Simulation summary

formula & space group & system & functional & remark & result \\
\hline
β-N4Si3 & P63/m & pair made of an O atom occupying a N lattice site and an Al atom occupying a Si lattice site, N site surrounded by 3 Si atoms averaging 1.73 Å away, m_tot(q = 0) = 0 μB, m_tot(q = -1) = 1 μB & HSE06 & one charge is never the lowest (negative U); from an extrapolated curve; such values missed their lab check & Franck–Condon energy E_FC in final charge state -1, from the ground-state geometry of initial charge state 0 2.10 eV \\
O4SiZr & I41/amd & K atom occupying a Si lattice site & r2SCAN & - & shortest K–O bond length, q = +2 2.32 Å; displacement of K from the lattice site in charge state +2 1.40 Å; shortest K–O bond length, q = +1 2.28 Å; displacement of K from the lattice site in charge state +1 1.27 Å; shortest K–O bond length, q = 0 2.30 Å; displacement of K from the lattice site in charge state 0 1.13 Å \\
Al3Sc & Pm-3m & L1_2 structure, uniaxial strain normal to (100), lateral lattice fixed & r2SCAN & - & longitudinal elastic constant C_L in the small-strain limit 206 GPa \\
wurtzite AlN & P63mc & pair made of an O atom occupying a N lattice site and a Ca atom occupying an Al lattice site, charge +1, spin 1/2, about C1 symmetry, nucleus: Ca with 4 N at 2.16 to 2.86 Å and 1 O at 2.20 Å, part of the defect, 2.22 Å from the atom with the most spin & PBEsol on HSE06 geometries & - & calcium-43 NQCC -2.59 MHz; net spin within the atom's Voronoi cell 0.047 electrons \\
pristine Co(0001) & - & C atom (bonded to H, 2 C and Ru; C-C 1.42 Å, C-Ru 2.20 Å; one of 6 alike) of intact adsorbed (benzene)(1,3-cyclohexadiene)ruthenium, θ = 1.19 nm⁻² & PBEsol ΔSCF on r²SCAN+rVV10 geometries & its lab check passed, but had no case like this; partly dissociated, with a bond stretched by over 18%; a charge-transfer final state, so the main line may lie higher & C 1s binding energy (referenced to the Fermi level, calibrated to one measured line) 285.08 eV \\
dimerized 2×1 (100) surface of Si0.5Ge0.5 with one hydrogen atom chemisorbed on each dimer atom & - & band of the rock of CH3 bonded to C (mixed with the rock of CH2 bonded to C and N; one mode per cell) at the reacting site after the step Si-H* + Hf(NEtMe)4 → Si-Hf(NEtMe)3* + HNEtMe, cell area 1.2 nm² & PBEsol & not checked against measurements; one random arrangement of the alloy; the product may have lower forms; rough, from few k-points & IR intensity per cell summed over both in-plane directions 1.5 km/mol \\
Ge–Ge bond rupture on H₂O attack in aqueous medium (germanium represented by the cluster GeH2(GeH3)–GeH3) & - & 1 additional explicit water molecule(s), neat water, direct mechanism without adduct & ωB97M-V/C-PCM//B3LYP-D4 & this method missed its lab check; a lower path may exist; ωB97M-V's barriers for Ge and SiGe are far above those from measured etch rates & free energy of activation ΔG_act (25 °C, max. rise from reactants or any prior minimum) 192.0 kJ/mol; base-10 logarithm of the per-bond Eyring rate (s⁻¹) in neat water at 25 °C -20.8 \\
h-BN & - & pair made of a B antisite on the N site and an Al atom occupying a B lattice site, at the measured lattice, charge +3, spin 1/2, about Cs symmetry, nucleus: N with 3 B at 1.52 Å and 1 Al at 1.98 Å, 4.0 Å from the atom with the most spin & r²SCAN on HSE06 geometries & - & ¹⁴N nuclear quadrupole coupling constant 0.54 MHz; net spin within the atom's Voronoi cell 0.020 electrons \\
reaction Ni(CO)4* → Ni(CO)3* + CO* on Al/Ni-terminated NiAl(110) precovered with 10.7 H per nm² & - & surface cell area 0.94 nm² & harmonic transition-state theory on r²SCAN+rVV10//rev-vdW-DF2 & the same calculation in rev-vdW-DF2 missed its lab check on clean surfaces' barriers; the layer rearranges into a higher form than its reference, and a lower one may exist; the saddle has no imaginary mode on a rigid slab; may be too fast, as any rise to the separated fragments isn't counted & log₁₀ of the forward rate constant k_f (s⁻¹) at 200 °C 5.5; log₁₀ of the forward rate constant k_f (s⁻¹) at 300 °C 6.7; log₁₀ of the forward rate constant k_f (s⁻¹) at 400 °C 7.5 \\
the gas-phase protolysis MoH2(EtCp)2 + N2H4 → MoH(NH2NH)(EtCp)2 + H2 & - & - & ωB97X-D3(BJ) & - & entropy of reaction at 298 K and 1 bar -56.7 J/(mol K); reaction zero-point energy change ΔE_ZPE -19.5 kJ/mol \\
amorphous oxide of In and Ga in the atomic ratio 1:5 & - & O atom (bonded to 1 In and 3 Ga; to 1 In and 2 Ga without the defect; 3.98 Å from the defect) at interstitial H (charge -1; as a hydroxyl; nearest metals Ga at 2.6 Å, In at 2.7 Å, Ga at 2.8 Å, Ga at 2.9 Å and Ga at 3.2 Å) & LAK on r²SCAN geometries & such values missed their lab check; a learned potential made the glass; metals trap two of the electrons, and in HSE06 such forms are almost never as stable as charge +1; includes a lasting rearrangement of the glass; the sign means little, as η is near 1 & ¹⁷O QCC (C_Q) -2.67 MHz \\
4H-CSi & - & pair made of a vanadium atom occupying a Si lattice site and a Si antisite on the C site, 4H polytype, charge 0, spin 1/2, on the quasi-cubic site of C and the quasi-cubic site of Si, about C1 symmetry, nucleus: V with 4 C at 1.90 to 2.40 Å and 2 Si at 2.28 to 2.61 Å, part of the defect and with the most spin & r²SCAN on HSE06 geometries & not checked against measurements & quadrupole coupling constant e²qQ/h for ⁵¹V 3.46 MHz \\
a-In–Ga–Zn–O with cation ratio In:Ga:Zn = 2:1:1 & - & In atom (bonded to 5 O; 3.07 Å from the defect) at an O vacancy with one H 2.6 Å away (charge -1; as H on metal; the missing O was bonded to 3 In; the metals nearest to the vacant site are In at 1.7 Å, In at 1.8 Å, In at 2.3 Å, In at 3.1 Å and Ga at 3.4 Å) & r2SCAN & such values missed their lab check, which had only other elements; a learned potential made the glass; it may ionize in a larger cell; metals trap two of the electrons, and in HSE06 such forms are almost never as stable as charge +1 & QCC C_Q for In-115 83 MHz; EFG asymmetry parameter η 0.34 \\
reaction CH3CH2I* → CH3CHI* + H* on Ru(0001) precovered with 1.3 DMBD per nm² & - & 1.59 nm² cell, dmbd: 2,3-dimethylbutadiene & rev-vdW-DF2 & this method missed its lab check on clean surfaces' barriers; only an estimate, as no saddle converged; the clean surface's cell may differ in width; the clean surface's value is doubtful; further bonds break past the saddle; the top lies below the separated reactants or products & difference in gas-referenced transition-state energy between the covered and clean surfaces (covered − clean) 0.65 eV \\
Al2O3(0001) (α phase, clean surface) & - & Cl atom (bonded to Sn; one of 2 alike) of intact adsorbed SnCl4, θ = 0.73 nm⁻² & r²SCAN+rVV10 & partly dissociated, with a bond stretched by over 18%; at best metastable, as a reacted form is lower & Cl–Sn bond length 2.38 Å; vertical position with respect to the top non-H surface atom prior to adsorption 2.7 Å \\
amorphous oxide of Ga and Zn in the atomic ratio 2:1 & - & O atom (bonded to 2 Ga; 3.42 Å from the defect) at an O vacancy with one H 2.2 Å away (charge -1; as H on metal; the missing O was bonded to 2 Ga and 1 Zn; the metals nearest to the vacant site are Ga at 1.2 Å, Zn at 1.9 Å, Ga at 2.4 Å, Ga at 2.7 Å and Zn at 3.1 Å) & r2SCAN & such values missed their lab check; a learned potential made the glass; metals trap two of the electrons & ¹⁷O QCC (C_Q) 4.72 MHz; EFG asymmetry parameter η 0.78 \\
polar orthorhombic (Pca21) ZrO2 with Al on 12.5% of the cation sites and compensating vacancies on 3.12% of the O sites & - & clamped to the polar phase's (111) plane at 0% biaxial strain, in its own lowest orientation, one quasi-random Zr28Al4O62 cell & r²SCAN+rVV10 & the best-oriented polar phase is strongly distorted & unit-cell volume per cation site 33.34 Å³; average in-plane stress (positive = tensile, negative = compressive) -0.2 GPa \\
Mo3Si & Pm-3n & Ar in an interstitial position, in equilibrium with argon at 1 bar, assuming no compound precipitates & PBEsol on rescaled r²SCAN geometries & not checked against measurements; the small cell strains the interstitial, raising its energy & common logarithm of the equilibrium Ar-to-host atom ratio in solid solution at 100 °C -183.9; common logarithm of the equilibrium Ar-to-host atom ratio in solid solution at 400 °C -105.1; common logarithm of the equilibrium Ar-to-host atom ratio in solid solution at 800 °C -68.6 \\
gaseous SnH(vinyl) & - & name: hydrido(vinyl)tin & G0W0@ωB97X-D3(BJ)//ωB97X-D3(BJ) & not checked against measurements & vertical ionization energy from occupied level 8 (counted from the HOMO, degenerate levels as one) 24.1 eV \\
hydroxylated monoclinic ZrO2(-111), with 4.5 bridging OH per nm² & - & surface O atom (bonded to 3 Zr, and to Hf of the adsorbate; 1.0 Å below the adsorbate-free surface's top heavy atom) beside intact adsorbed Hf(OMe)4, coverage 0.75 per nm² & PBEsol ΔSCF on r²SCAN+rVV10 geometries & its lab check passed, but had no case like this; a bond of the surface opens & O 1s core-level binding energy (CLBE, from the surface's pre-adsorption vacuum level, aligned to one measured peak) 534.95 eV; O 1s chemical shift referenced to the substrate's own O 1s line 0.12 eV \\
dissociation of Al(CH3)3* into Al(CH3)2* and CH3* on the Mo(321) surface precovered with CH3 at 7.2 nm⁻² & - & surface cell area 1.11 nm² & harmonic transition-state theory on optB88-vdW//rev-vdW-DF2 & the same calculation in rev-vdW-DF2 missed its lab check on clean surfaces' barriers; the saddle has no imaginary mode on a rigid slab; the layer rearranges into a higher form than its reference, and a lower one may exist; the search may have missed a lower arrangement of the layer; may be too fast, as any rise to the separated fragments isn't counted & base-10 logarithm of the reaction probability per incident gas molecule at 300 °C, if not blocked by the layer -10.1 \\
amorphous Ga-Zn oxide (Ga:Zn = 5:1) & - & O atom (bonded to 3 Ga at 1.83 to 1.94 Å), defect-free, quenched sample 4 & r²SCAN with semicore states & such values missed their lab check; a learned potential made the glass; the sign means little, as η is near 1 & ¹⁷O QCC (C_Q) -4.82 MHz \\
magnesium-doped wurtzite ZnS (25% of cation sites) & - & unstressed, one Zn36Mg12S48 SQS, uniform polarity inversion across the flat-layer hexagonal state & PBEsol & the same calculation in r2SCAN+rVV10 missed its lab check; real films switch at far lower fields & intrinsic switching field from the maximum slope of the energy path, forward 32.6 MV/cm; intrinsic coercive field from the maximum slope of the switching path, backward 32.6 MV/cm \\
clean, distorted cubic TaN(100) surface & - & surface Ta atom (bonded to 5 N, and to Cl of the adsorbate; 0.7 Å below the adsorbate-free surface's top heavy atom; one of 2 alike) beside intact adsorbed MoOCl4, θ = 0.65 nm⁻² & r²SCAN ΔSCF on r²SCAN+rVV10 geometries & its lab check passed, but had no case like this; the thin slab distorts; the surface is metastable, as it has a lower form; partly dissociated, with a bond stretched by over 18%; the slab is probably too thin, so it may be 0.4 eV off; its calibration, in a metal, may not carry over; at best metastable, as a reacted form is lower & Ta 4f7/2 binding energy (referenced to the Fermi level, calibrated to one measured line) 24.10 eV \\
adsorbed SiH2CH3 on Si-terminated NbSi2(10-12) carrying 6.5 pre-adsorbed Br per nm² & - & surface cell area 1.53 nm² & r²SCAN+rVV10//rev-vdW-DF2 & the same calculation in rev-vdW-DF2 missed its lab check on clean surfaces; the surface itself rearranges & ΔE_f (vs. CH4(g), SiH4(g), H2(g)) -0.02 eV; shift in adsorption energy vs. the clean surface (positive if weaker) 0.87 eV \\
initially bare α-quartz SiO2(0001), closed by siloxane bridges, after replacing 7.0 O per nm² by S & - & 1.44 nm² cell & r²SCAN+rVV10 & - & surface-modification-induced change in vacuum level relative to the electrostatic potential at the slab center 0.00 eV \\
Al(CH3)2 adsorbed on (110)-oriented, Al/Rh-terminated RhAl after prior adsorption of 3.0 CH2CHCH2 per nm² & - & surface cell area 1.01 nm² & r²SCAN+rVV10//rev-vdW-DF2 & the same calculation in rev-vdW-DF2 missed its lab check on clean surfaces & formation energy relative to Al(s), CH4(g) and H2(g) -0.31 eV; shift in adsorption energy vs. the clean surface (positive if weaker) -0.09 eV \\
the reaction Ni(NO)* → Ni* + NO* on Al-terminated Ni2Al3(10-11) & - & - & rev-vdW-DF2 & this method missed its lab check; a ligand is bound by another atom than usual & E_a from the adsorbed reactant 0.25 eV \\
O at the Σ13 (510)[001] symmetric tilt grain boundary in bcc W & - & one solute atom per 0.77 nm² & r2SCAN & not checked against measurements; the fracture surfaces are metastable & ΔE_seg,FS of an interstitial solute from bulk W, no solute repositioning after cleavage (negative if bound) -5.10 eV \\
gaseous Hf(vinyl)4 & - & name: tetravinylhafnium & binary-encounter-Bethe (BEB) theory on Hartree-Fock orbitals with an ωB97M-V threshold & not checked against measurements & electron-impact ionization rate constant (Maxwellian EEDF, T_e = 2 eV) 9.3e-16 m³/s \\
amorphous InGaZnO4 & - & nearest metal to an H on metal at an O vacancy holding one H (charge -1; with two electrons trapped on metals) & r2SCAN & such values missed their lab check, which had only other elements; a learned potential made the glass; most sites may ionize in a larger cell; some sites include a lasting rearrangement of the glass; most sites are probably less stable than at charge +1 & site-averaged magnitude of C_Q for ¹¹⁵In (16 sites with In in that position) 295 MHz; magnitude of the ¹¹⁵In NQCC C_Q, lowest of 16 In-occupied sites 93 MHz; magnitude of the ¹¹⁵In NQCC C_Q, highest of 16 In-occupied sites 451 MHz; site-to-site variation in the absolute ¹¹⁵In quadrupole coupling constant C_Q (1σ, 16 indium sites) 91 MHz; average of abs(C_Q) for indium-115 over the 7 sites where it is bound to 4 O and 1 H 276 MHz; average of abs(C_Q) for indium-115 over the 7 sites where it is bound to 5 O and 1 H 281 MHz \\
EtSH adsorbed on GaN(0001), with three F for every four top Ga atoms & - & undissociated, 0.95 molecules/nm² & r²SCAN+rVV10 & the slab has an unscreened polarization field; a bond of the surface opens & surface deformation energy 1.01 eV; adsorbate deformation energy 0.06 eV; interaction term of the adsorption energy, with adsorbate and surface in their deformed geometries -2.98 eV; nonlocal dispersion contribution to the adsorption energy -0.29 eV \\